## BiVS4 (P-6m2), Pb substituting for Bi, 1 in 4
LDA results
density of electronic states g(E) within roughly 0.4 eV on either side of the Fermi level: 0.685 states/eV per atom

## Co2ZrSi2 (I4/mmm)
LDA results
density of electronic states g(E) within roughly 0.4 eV on either side of the Fermi level: 0.574 states/eV per atom

## FePd2Pt (Fmmm)
LDA results
density of electronic states g(E) within roughly 0.4 eV on either side of the Fermi level: 1.033 states/eV per atom
spin polarisation near the Fermi level: -19.81 %
largest local spin magnetic moment μ_spin: 3.095 μB

## LaCu2Si2 (I4/mmm), As substituting for Si, sublattice concentration 1/10
GGA-PBE results
density of electronic states g(E) within roughly 0.4 eV on either side of the Fermi level: 0.254 states/eV per atom

## Fe3Co3PdPt2Ni3 (Pm)
WC results
density of electronic states g(E) within roughly 0.4 eV on either side of the Fermi level: 1.067 states/eV per atom
spin polarisation near the Fermi level: -41.56 %
largest local spin magnetic moment μ_spin: 2.740 μB

## ordered Mg0.5Hg0.5B2C2 (P2/m), neutral C-site vacancy (site 1 of 2), cell size N_atoms = 40
GGA-PBE results
density of electronic states g(E) within roughly 0.4 eV on either side of the Fermi level: 0.158 states/eV per atom

## MoSiC2 (P63mc)
LDA results
density of electronic states g(E) within roughly 0.4 eV on either side of the Fermi level: 0.444 states/eV per atom

## ordered In0.5Ga0.5Sb (Cm), Al substituting for Ga (6-fold site), sublattice concentration 1/8
r2SCAN+rVV10 results
density of electronic states g(E) within roughly 0.4 eV on either side of the Fermi level: 0.364 states/eV per atom

## PdSe2 (palladium diselenide) (Pa-3)
optB86b-vdW results
density of electronic states g(E) within roughly 0.4 eV on either side of the Fermi level: 0.560 states/eV per atom

## Ti2MoSi6 (C222), neutral O interstitial, 36-atom cell
GGA-PBEsol results
density of electronic states g(E) within roughly 0.4 eV on either side of the Fermi level: 0.320 states/eV per atom

## ordered NbS1.5Se0.5 (P3m1), neutral S-site vacancy (site 3 of 3), cell size N_atoms = 24
GFN1-xTB (tight binding) results
density of electronic states g(E) within roughly 0.4 eV on either side of the Fermi level: 0.931 states/eV per atom

## ordered Ti0.6Zr0.4N (C2/m)
optB86b-vdW results
remark: doubtful: the k-mesh, or the interpolation on it, may be too coarse
density of electronic states g(E) within roughly 0.4 eV on either side of the Fermi level: 0.411 states/eV per atom

## SnGeCSi9 (Cm), Co substituting for Si (site 6 of 9), doped with 11.1% cobalt
r²SCAN results
density of electronic states g(E) within roughly 0.4 eV on either side of the Fermi level: 0.301 states/eV per atom

## LiRh (P-6m2), neutral Li interstitial, cell size N_atoms = 36
LDA results
density of electronic states g(E) within roughly 0.4 eV on either side of the Fermi level: 0.641 states/eV per atom

## Heusler LuAu2In, Mg substituting for In, sublattice concentration 1/8
GGA-PBEsol results
density of electronic states g(E) within roughly 0.4 eV on either side of the Fermi level: 0.387 states/eV per atom

## Si6C5Ge (Cm)
GGA-PBE results
density of electronic states g(E) within roughly 0.4 eV on either side of the Fermi level: 0.086 states/eV per atom

## Lu2IrAgBi2 (R3m), neutral Bi-site vacancy (4-fold site), cell size N_atoms = 24
rev-vdW-DF2 results
density of electronic states g(E) within roughly 0.4 eV on either side of the Fermi level: 0.287 states/eV per atom

## InGaNAs (R3m), neutral Ga interstitial, under -1% of biaxial strain in the (0001) plane (on the ordered crystal's own axes), 28-atom cell
GGA-PBE results
density of electronic states g(E) within roughly 0.4 eV on either side of the Fermi level: 0.107 states/eV per atom

## Pt3CuAl4 (R3)
r²SCAN results
remark: doubtful
density of electronic states g(E) within roughly 0.4 eV on either side of the Fermi level: 0.211 states/eV per atom

## ordered W0.5Mo0.5N (P3m1)
GGA-PBE results
density of electronic states g(E) within roughly 0.4 eV on either side of the Fermi level: 0.407 states/eV per atom

## umangite (Cu3Se2), P substituting for Se, doped with 25% phosphorus
GGA-PBEsol results
remark: doubtful: the average over energy may be far from the value at the Fermi level itself, and can even change the other way
density of electronic states g(E) within roughly 0.4 eV on either side of the Fermi level: 0.523 states/eV per atom

## TiNb4CN4 (C2/m), neutral C interstitial, cell size N_atoms = 30
GGA-PBEsol results
density of electronic states g(E) within roughly 0.4 eV on either side of the Fermi level: 0.380 states/eV per atom

## W2C (ditungsten carbide) (P-31m)
GGA-PBEsol results
density of electronic states g(E) within roughly 0.4 eV on either side of the Fermi level: 0.561 states/eV per atom

## Li3Zn (Fm-3m), Bi substituting for Zn, sublattice concentration 1/8
PW91 results
density of electronic states g(E) within roughly 0.4 eV on either side of the Fermi level: 0.398 states/eV per atom